Simulation summary

triclinic GaSiGe2 [P-1]; MACE-MPA-0 (machine-learned potential); energy relative to the P2 order: -14.12 meV/atom